With rev-vdW-DF2, we obtain for rhombohedral Rb2Sn2O3 [R-3m] an E_form of -1.55 eV per atom. Calculations on Heusler Ru2TiGa [Fm-3m] with r2SCAN yield an E_form of -0.68 eV per atom.